Calculated properties

With r2SCAN+rVV10 with HSE06 band edges, we obtain for a Mo(100) contact to BaTe(100) (remark: this method failed a lab check: a barrier's change between two metals on one substrate) an n-type Schottky barrier of 0.33 eV and a p-type Schottky barrier of 1.71 eV.
With r2SCAN+rVV10 with HSE06 band edges, we obtain for a Bi3Se4(0001) contact to MoSe2(0001) (remark: this method failed a lab check: a barrier's change between two metals on one substrate) an n-type Schottky barrier of 0.82 eV and a p-type Schottky barrier of 0.58 eV.
With r2SCAN with hybrid band edges, we obtain for the 4H-SiC–a-B0.8Hf0.2O1.6 interface (remark: a learned potential made the glass; this method failed a lab check: barrier for electrons) a conduction band step from 4H-SiC to B0.8Hf0.2O1.6 of 2.466 eV.
Calculations on PbF2(111) covered by Ir(001) with r2SCAN+rVV10 with HSE06 band edges yield an n-type Schottky barrier of 3.00 eV.
Calculations on a NiGe(101) contact to RbLuS2(0001) with r2SCAN+rVV10 with HSE06 band edges (remark: this method failed a lab check: a barrier's change between two metals on one substrate) yield an n-type Schottky barrier of 3.00 eV and a p-type Schottky barrier of 0.23 eV.
With r2SCAN+rVV10 with HSE06 band edges, we obtain for a TaC(100) contact to cubic ZrO2(111) (remark: this method failed a lab check: a barrier's change between two metals on one substrate) an n-type Schottky barrier of 1.09 eV and a p-type Schottky barrier of 3.91 eV.
Calculations on ZnO(0001) with an YPd3 overlayer with r2SCAN with HSE06 band edges (remark: this method failed its lab check) yield an n-type Schottky barrier of 0.26 eV and a p-type Schottky barrier of 2.24 eV.
With r2SCAN+rVV10 with HSE06 band edges, we obtain for Hf-terminated SrHfO3(101) covered by TiN(001) an n-type Schottky barrier of 1.65 eV.